[HSE06] strontiofluorite (strontium fluoride): calculated band gap = 8.96 eV